DFT results

[r2SCAN] alpha-Y2TiO5: density ρ = 4.74 g/cm³, E_compound − E_competing phases = -20 meV atom⁻¹, atomization energy per atom = 7.13 eV per atom
[HSE06, with r²SCAN's spin-orbit correction] Zn2Si2AsP3 (No. 5): calculated bandgap of the photodiode absorber = 1.86 eV
[r2SCAN] Ra2Sn (Pnma), (201) surface (remark: perhaps lowered by a distortion): γ_surf = 0.48 J/m²
[r²SCAN+rVV10] MgAgBi (No. 216): cell volume per atom = 24.4 Å3/atom
[an independent-particle absorption spectrum (r²SCAN, shifted to HSE06's gap)] Ge7Si9 (No. 1): calculated absorption onset offset E_onset − E_g = 1.17 eV
[HSE06] Fe2Ti2O7 (No. 12): calculated band gap E_g = 3.65 eV; vs experiment: Fe2Ti2O7 (phase not stated): optical gap = 2.5 eV
[r2SCAN] GeSeS (No. 24): bulk elastic modulus = 22 GPa
[r²SCAN+rVV10] Ho4BBr5 (No. 12): enthalpy of formation = -1.64 eV per atom
[r2SCAN] La2Cu2Al (No. 15), (0 2 1)-oriented surface: γ_surf = 0.94 J/m²
[r²SCAN+rVV10] NaCl-type tin(II) selenide, (2 1 0)-oriented surface (remark: perhaps lowered by a distortion): γ_surf = 0.34 J/m²
[r²SCAN+rVV10] stillwellite-type PrGeBO5 (No. 144): cell volume per atom = 11.9 Å3/atom
[r²SCAN+rVV10] NiAu3 (P4/mmm): density ρ = 17.43 g/cm³, E_compound − E_competing phases = 54 meV atom⁻¹, atomization energy per atom = 4.03 eV per atom, density of states at the Fermi level = 0.21 per eV per atom
[r²SCAN+D4] Bi2GeTe4 (R-3m): density ρ = 7.24 g/cm³, E_compound − E_competing phases = 27 meV atom⁻¹; vs experiment: density = 7.512 g/cm³ (trigonal, X-ray density)
[MPB, on r²SCAN with the gap of HSE06] NaBaY(BO3)2 (No. 148): shortest wavelength with anomalous dispersion in a waveguide = 626 nm
[r2SCAN] CaOsO3 (Pnma): bulk elastic modulus = 199 GPa
[r2SCAN] Tl2GeO3 (Cmc21): magnetization M = 0.00 μB/atom
[PBEsol, harmonic] LaTh3N4 (Cmmm), element: Th: one-dimensional root mean square displacement of thorium atoms at 298 K (PBEsol) = 0.059 angstrom
[r2SCAN] Ba3MoO6 (No. 14): enthalpy of formation = -2.80 eV per atom
[r²SCAN+rVV10] MoCr2 (No. 227): cell volume per atom = 12.8 Å3/atom
[HSE06] SrGe(BO3)2 (No. 148): calculated minimum direct energy gap = 6.84 eV
[r²SCAN, from the optical spectrum] Ba8Pt5 (Amm2): Drude plasma frequency = 1.76 eV
[HSE06, on the structure from r²SCAN+rVV10] hafnium trisulphide (No. 11): high-frequency dielectric constant (HSE06) = 6.36
[r2SCAN] BaTi2O5 (C2), temperature: 100: largest principal value of the r2SCAN BTE lattice thermal conductivity tensor at 100 K = 9.31 W/m·K, average lattice thermal conductivity κ_L at 100 K without isotope scattering (Boltzmann transport equation, r2SCAN) = 8.67 W/m·K, four-phonon contribution to the total scattering rate of heat-carrying phonons at 100 K (BTE, r2SCAN) = 3.7 %, phonon MFP at 50% of cumulative κ_L at 100 K from the Boltzmann transport equation with r2SCAN = 210.9 nm, r2SCAN phonon thermal conductivity in the a direction at 100 K from Boltzmann transport theory = 8.95 W/m·K, lattice thermal conductivity along the b axis at 100 K (BTE, r2SCAN) = 9.09 W/m·K
[Boltzmann equation in r²SCAN, with Mg's mass set to 65.4] orthorhombic magnesium germanium nitride, temperature: 300, grain: 20, mass of: Mg, mass: 65.4: coherence fraction κ_C/(κ_P + κ_C) at 300 K from r2SCAN BTE calculations with one element's mass modified = 0.44 %, four-phonon contribution to the total scattering rate of heat-carrying phonons at 300 K with one element's mass modified (BTE, r2SCAN) = 2.5 %, Λ_50 at 300 K (phonon BTE, r2SCAN, mass of one element changed) = 328.0 nm, lattice thermal conductivity along the a axis at 300 K from the Boltzmann transport equation in r2SCAN with the atomic mass of one element changed = 54.24 W/m·K, κ_l,b (300 K, BTE, r2SCAN, mass substitution on one element) = 56.10 W/m·K, κ_ph ∥ c (300 K, phonon BTE, DFT-r2SCAN, modified mass for one element) = 57.78 W/m·K
[HSE06] germanium(IV) sulfide (No. 122): highest principal lattice thermal conductivity at 300 K from the Peierls–Boltzmann equation with the HSE06 hybrid functional = 8.94 W/m·K
[r2SCAN] Li3Sr3Cd (No. 44): density ρ = 2.61 g/cm³, E_compound − E_competing phases = 31 meV atom⁻¹, density of states at the Fermi level = 0.69 per eV per atom
[AMSET without the carriers' screening of phonons (r²SCAN's bands fitted to HSE06's, with spin-orbit coupling)] RbCu2TaS4 (No. 40): n-type carrier mobility at 600 K computed with AMSET = 1 cm² V⁻¹ s⁻¹, peak n-type thermoelectric power factor S²σ at 600 K from AMSET = 2.2 μW/(cm K²), S (AMSET, n_e = 10¹⁹ cm⁻³, T = 600 K) = -549 uV/K, peak dimensionless figure of merit for electron carriers at 600 K with an assumed phonon thermal conductivity κ_ph = 0.12, μ_e (AMSET, 600 K, second-best axis) = 1 cm² V⁻¹ s⁻¹, electron POP scattering rate at 600 K (undoped crystal) = 789.6 per ps
[r2SCAN] MgZn2S3 (No. 36): calculated Kane energy parameter of the lowest vertical band-to-band transition = 11.07 eV
[phonons alone in r²SCAN, at 300 K] Mg5In3 (No. 65), spin-orbit: if heavy: r2SCAN electron-phonon resistivity at 300 K, SOC-corrected where applicable = 8.47 μΩ·cm, r2SCAN electron mean free path at 300 K, including any spin-orbit correction = 12.9 nm
[r2SCAN] Zn2GeTe4 (No. 121): enthalpy of formation = -0.33 eV per atom
[r2SCAN] KGd2CuS4 (No. 63): enthalpy of formation = -1.90 eV per atom
[r2SCAN] Sc4In2O9 (No. 165): cell volume per atom = 12.0 Å3/atom